First-principles data

[PBEsol] Al6Co5Cu (Cmmm), neutral cobalt monovacancy (site 2 of 3), calculated in a cell of 36 atoms: average DOS within approximately ±0.4 eV of the Fermi level = 0.526 states/eV per atom, net magnetic moment of the simulation cell (spin only) = 0.000 Bohr magnetons, maximum local spin moment = 0.000 Bohr magnetons, spin polarization near the Fermi level = 2.70 %